Calculated properties

| crystal | system | functional | remark | stable charge state across the 4H-SiC band gap [e] |
|---|---|---|---|---|
| C dangling bond with three Si neighbors and an added F atom near the polar 4H-SiC/SiO₂ interface in model 2 | depth 0.9 Å in the 4H-SiC, SiO₂ on C-face (0001̄), interface 2 | HISS | one site in one model; shallow levels aren't counted; a lower structure may be missing | 0.00 |